Formula; Symmetry; Method; Volume [Å³ per atom]
HfPt7; Fm-3m; r2SCAN meta-GGA; 15.7
Li3ScI6; P31m; r2SCAN meta-GGA; 35.9
FrPaO3; Pm-3m; r2SCAN meta-GGA; 17.7
L12 Mn3Ge; Pm-3m; r2SCAN meta-GGA; 13.8
Ca6MgGa5; Cmmm; r2SCAN meta-GGA; 25.1
MnSn2O5; Cmcm; HSE06 hybrid DFT; 13.4
Gd2AlO3N; I4mm; r2SCAN meta-GGA; 11.7
Sr2CoSi2O7; P-421m; HSE06 hybrid DFT; 13.9